Compound; Method; Remark; Re–V pair migration energy (Mo sites) [eV]
volume diffusion of Re in BCC Mo; PBEsol; the same calculation in r2SCAN missed its lab check; 1.49